First-principles data

- LaZn3Si2 [C2/m]: r²SCAN states at the Fermi level 0.31 per eV per atom